First-principles data

Within TASK on r²SCAN geometries, diamond-cubic Si (Fd-3m) with 3.12% of its atoms replaced by Ti (1.5×10²¹ cm⁻³) (regularly spaced neutral dopants, constrained to the pristine r2SCAN cell, no SO coupling) (remark: not checked against measurements) is found to have a mean energy of the Ti d level in the conduction band (above the valence band edge) of 1.79 eV, a bottom of the Ti d level in the conduction band (above the valence band edge) of 0.97 eV, a top of the Ti d level in the conduction band (above the valence band edge) of 2.83 eV, a filling of the Ti d level in the conduction band of 0.0 % and a share on Ti of the Ti d level in the conduction band of 60 %.